* α-cristobalite SiO2(101) with 4.9 single silanols per nm², reaction Si-O-H* + SiCl4 → Si-O-SiCl3* + HCl (next cycle's ligand exchange; following O-H* + SiCl4 → O-SiCl3* + HCl and then O-SiCl3* + H2O → O-SiCl2(OH)* + HCl and then O-SiCl2(OH)* + H2O → O-SiCl(OH)2* + HCl and then O-SiCl(OH)2* + H2O → O-Si(OH)3* + HCl; the grafted Si is bonded to one O of the surface), 1.63 nm² cell: r2SCAN+rVV10 (remark: this method missed its lab check on barriers; a higher saddle may lie on the way) ΔE‡ relative to the adsorbed reactants 0.85 eV, ΔETS (vs. separated reactants) 0.39 eV, E(TS) − E(adsorbed products) 0.97 eV, maximum rise in energy from any state to a later one on the full reaction and desorption profile 0.85 eV